wurtzite ZnSe in P63mc, (10-10) surface, 6.9 Å film | WC | theoretical Eg (direct): 1.895 eV; vs experiment: bulk ZnSe (wurtzite, P63mc): band gap = 2.8 eV
Sn₄S₃Se in Pm, sheet, 2 layers thick | HSE06@PBE (remark: doubtful) | E_vac − E_CBM: 3.30 eV
galena (lead sulphide) in Fm3̄m, (001) surface plane, t_film = 11.8 Å | LAK (remark: doubtful: it includes the strain energy of another functional's geometry) | specific surface energy: 0.15 J m-2
B₂AsSb (112̄0) in R3m, t_film = 7.2 Å | DFT (PBE) | mean nearest-neighbor separation: 2.102 Å | separation of the film's two opposite outermost atomic planes: 6.090 Å | minimum interatomic distance: 2.038 Å
Cu (copper) in Fm3̄m, (111) surface plane, t_film = 4.1 Å | DFT (PBE) | near-Fermi-level density of states (DOS, window half-width ≈ 0.2 eV): 0.349 states/eV per atom
Cu3Au-type AuAg₃ (111), t_film = 7.2 Å | PBE+D4 (remark: doubtful: it includes the strain energy of another functional's geometry) | specific surface energy: 1.32 J m-2
BP (boron monophosphide) in P6₃/mmc, neutral P vacancy, P-rich limit, 48-atom supercell | MACE-MPA-0 (machine-learned potential) (remark: doubtful: it includes the strain energy of another functional's geometry) | E_f: 6.25 eV
RbAu₄In₆ in P6̄m2 | DFT (PBEsol) | near-Fermi-level density of states (DOS, window half-width ≈ 0.4 eV): 0.332 states/eV per atom